{"formula": "monoclinic ZrO2", "sg": "P21/c", "case": "N on O's site, charge 0, spin 1/2, on the O site with 3 Zr at a mean 2.09 Å, about C1 symmetry, nucleus: Zr with 6 O at 2.04 to 2.27 Å and 1 N at 2.20 Å, 2.2 Å from the atom with the most spin", "xc": "PBEsol on HSE06 geometries", "remark": "this charge is never the stable one; the isotropic part lacks core polarization", "anisotropic component (A∥ − A_iso)/2 of the ⁹¹Zr hyperfine tensor [MHz]": 0.40}
{"formula": "HfZrO4", "sg": "Pc", "case": "Cu on Hf's site, polar orthorhombic phase, Hf and Zr in alternate (001) planes, charge +2, spin 3/2, about C1 symmetry, nucleus: Zr with 7 O at 2.02 to 2.27 Å, 4.8 Å from the atom with the most spin", "xc": "PBEsol on HSE06 geometries", "remark": "hardly checked against measurements for such a metal; a lower, rearranged state exists; the isotropic part lacks core polarization", "anisotropic component (A∥ − A_iso)/2 of the ⁹¹Zr hyperfine tensor [MHz]": -0.09}